DFT results

Task: estimate the r2SCAN ΔSCF on r2SCAN+rVV10 geometries result for an N atom (in C8H24N4Ta; bonded to 2 C and Ta; N-C 1.44 Å, N-Ta 2.07 Å) of reacted Ta(NMe2)5 (split into C8H24N4Ta (on Ru) and C2H6N (on Ru)) on clean Ru(0001) (coverage 0.99 per nm²) (remark: not checked against measurements; other products may be lower).
Answer: initial-state part of the N 1s shift (relative to N bonded to 2 C and Ta in gaseous Ta(NMe2)5, a mean over 5 such atoms, after adding the adsorbate-free surface's work function) 1.75 eV

Task: estimate the r2SCAN ΔSCF on r2SCAN+rVV10 geometries result for an N atom (bonded to 2 C and Si, and to Cu of the surface) of intact adsorbed SiMe3(NMe2) on clean Cu(100) (coverage 0.99 per nm²) (remark: not checked against measurements).
Answer: initial-state part of the N 1s shift (relative to N bonded to 2 C and Si in gaseous SiMe3(NMe2), after adding the adsorbate-free surface's work function) 2.40 eV

Task: estimate the r2SCAN ΔSCF on r2SCAN+rVV10 geometries result for an N atom (in C4H12N2Ti; bonded to 2 C and Ti) of the adsorbed product of the step Ti(NMe2)3* → Ti(NMe2)2* + NMe2* (earlier: Ti(NMe2)4 dissociates at its bond to NMe2) on clean W(110) (coverage 0.88 per nm²) (remark: not checked against measurements; the product may have lower forms).
Answer: initial-state part of the N 1s shift (relative to N bonded to 2 C and Ti in gaseous Ti(NMe2)4, after adding the adsorbate-free surface's work function) 1.59 eV

Task: estimate the r2SCAN ΔSCF on r2SCAN+rVV10 geometries result for an N atom (bonded to 2 C and Hf) of intact adsorbed HfCp(NMe2)3 on O-covered Mo(110) (0.50 ML, threefold sites, 2×1) (coverage 0.89 per nm²) (remark: not checked against measurements; at best metastable, as a reacted form is lower).
Answer: initial-state part of the N 1s shift (relative to N bonded to 2 C and Hf in gaseous HfCp(NMe2)3, a mean over 3 such atoms, after adding the adsorbate-free surface's work function) 1.50 eV